First-principles data

Crystal	Symmetry	Functional	Result
cesium gold selenide (Cs3AuSe2)	#167	r2SCAN+rVV10	mass per unit volume 4.84 g/cc; energy above the convex hull of competing phases -35 meV per atom; atomisation energy per atom 3.05 eV/atom
Mg2SF2	P-3m1	DFT (PBE)	mass per unit volume 2.91 g/cc; energy above the convex hull of competing phases 140 meV per atom; atomisation energy per atom 4.22 eV/atom
Rb2CuTaSe4	Fddd	DFT (PBE)	mass per unit volume 4.63 g/cc; atomisation energy per atom 3.94 eV/atom
Ni4Be2BiTe	P4/nmm	r2SCAN+rVV10	mass per unit volume 8.29 g/cc; energy above the convex hull of competing phases 70 meV per atom; atomisation energy per atom 4.28 eV/atom; DOS at the Fermi level 0.49 per eV per atom